DFT results

Formula & Space group & Case & Functional & Remark & Aggregate shear-wave velocity V$_S$ [km/s] & Debye temperature derived from elastic moduli [K] \\
\hline
LaNi$_2$O$_4$ & I4$_1$/a & - & DFT (PBEsol) & - & 2.721 & 405.9 \\
GaSbAl4N2P4 & Cm & - & DFT (PBEsol) & - & 3.479 & 443.5 \\
In$_2$GaAl$_2$As$_5$ & I$\bar{4}$m2 & - & DFT (PBEsol) & - & 2.635 & 299.3 \\
Ag$_4$InBi & F$\bar{4}$3m & - & HSE06 hybrid DFT & doubtful & 1.194 & 145.5 \\
Lu$_2$Co$_3$NiSi$_4$ & Ibam & Ibam order with 50% unlike pairs & PET-OMat-S (machine-learned potential) & - & 3.205 & 437.2 \\
CrRh2Ni9 & P4/mmm & - & DFT (PBEsol) & - & 3.285 & 491.2 \\
NbPt$_6$Zn & Amm2 & - & PET-OMat-S (machine-learned potential) & - & 2.198 & 293.5 \\
MgHf$_2$Ni$_4$Al & P312 & - & PET-OMat-S (machine-learned potential) & - & 2.439 & 331.4 \\